DFT results

reactant-complex minimum on the gas-phase potential energy surface for the protolysis MoCl5 + CH3C(O)OH → Mo(CH3C(O)O)Cl4 + HCl, doublet state
functional: r2SCAN-D4//ωB97X-D3(BJ)
remark: not checked against measurements
relative enthalpy ΔH at 298 K (isolated reactants taken as zero): -84.5 kJ/mol

reactant complex of the gas-phase abstraction Si(CH3)3(N(CH3)2) + Cl → Si(CH3)3(N(CH2)(CH3)) + HCl, doublet state
functional: r2SCAN-D4//ωB97X-D3(BJ)
remark: not checked against measurements
relative enthalpy ΔH at 298 K (isolated reactants taken as zero): -124.2 kJ/mol

pre-reactive complex of the abstraction GaF3 + SiCl3 → GaF2 + SiCl3F in the gas phase, doublet state
functional: PW6B95-D3(BJ)//ωB97X-D3(BJ)
remark: not checked against measurements
relative enthalpy ΔH at 298 K (isolated reactants taken as zero): -49.7 kJ/mol

reactant complex of the gas-phase protolysis MoH2Cp2 + CH3CH2OH → MoH(CH3CH2O)Cp2 + H2, in the singlet electronic state
functional: ωB97M-V//ωB97X-D3(BJ)
remark: not checked against measurements
relative enthalpy ΔH at 298 K (isolated reactants taken as zero): -30.7 kJ/mol

product complex (PC) for the ligand exchange In(C2H5)2(CH3)(g) + Zn(C2H5)2(g) → In(C2H5)3(g) + Zn(C2H5)(CH3)(g), in the singlet electronic state
functional: ωB97M-V//ωB97X-D3(BJ)
remark: not checked against measurements
relative enthalpy ΔH at 298 K (isolated reactants taken as zero): -33.6 kJ/mol

the reactant complex of the gas-phase protolysis MoI4 + CH3OH → Mo(CH3O)I3 + HI, triplet
functional: ωB97M-V//ωB97X-D3(BJ)
remark: not checked against measurements
relative enthalpy ΔH at 298 K (isolated reactants taken as zero): -64.0 kJ/mol

precursor complex in the gas-phase ligand metathesis of ScBr3 with SiCl(CH3)3 giving ScBr2Cl and SiBr(CH3)3, in the singlet electronic state
functional: ωB97M-V//ωB97X-D3(BJ)
remark: not checked against measurements
relative enthalpy ΔH at 298 K (isolated reactants taken as zero): -97.5 kJ/mol

product complex of the gas-phase protolysis Rh(C2H4)2Cp + CH3SH → Rh(C2H4)2(CH3S) + CpH, in the singlet electronic state
functional: PW6B95-D3(BJ)//ωB97X-D3(BJ)
remark: not checked against measurements
relative enthalpy ΔH at 298 K (isolated reactants taken as zero): 50.9 kJ/mol